Computed values

compound  space group  system  theory  softest optical mode frequency at q = 0 (negative if unstable) [1/cm]
monoclinic N1 O1 Sb1  Cc  under biaxial strain of +0.5% in the (001) plane  BEEF-vdW  128.3
rhombohedral Ag1 As1 Sr2  R-3m  -  MACE-MPA-0 (machine-learned potential)  66.71
rhombohedral Ag2 Ca1 Cl6 Sn1  R3  -  MACE-MPA-0 (machine-learned potential)  33.71
orthorhombic B2 Cr1 V1  Amm2  pressure: 10 GPa  r2SCAN  285.6